Computed values

| Formula | Space group | System | Method | Remark | Result |
|---|---|---|---|---|---|
| Al₃AsSb₂ | P3m1, #156 | -3% biaxial strain in the (10-10) plane | PBE+D3 | doubtful: the gap is so narrow that the bands may be inverted | hole mass (harmonic mean over directions) 0.195 m_e |
| Li₂N₂O₃S₃ | C2, #5 | +2% uniaxial strain along [100], other dimensions held | PBE+D3 | doubtful | hole mass (harmonic mean over directions) 2.034 m_e |
| CaO₆PbZr₂ | Pmm2, #25 | - | PBEsol | doubtful | hole mass (harmonic mean over directions) 2.627 m_e |
| Bi₃S₃SbTe₃ | - | ultrathin sheet, -1% biaxial strain in its plane | PBE | - | hole mass (harmonic mean over directions) 0.333 m_e; energy relative to the unstrained cell 1.658 meV/atom; mean in-plane stress, positive in tension -0.854 N/m |